DFT results

[DFT-r2SCAN] Sr2PtAu3Sn4 (space group P-4m2): worst-axis ρ0λ = 29.6 ×10⁻¹⁶ Ω m²
[DFT-r2SCAN] Hf2RhIr (space group Cmcm, no. 63): worst-axis ρ0λ = 68.5 ×10⁻¹⁶ Ω m²
[DFT-r2SCAN] Ag5ScSe4 (space group C2/m, no. 12): worst-axis ρ0λ = 977 ×10⁻¹⁶ Ω m²
[DFT-r2SCAN] V3Rh2Ir (space group Ima2, no. 46): worst-axis ρ0λ = 30.4 ×10⁻¹⁶ Ω m², transport spin polarization = -3 %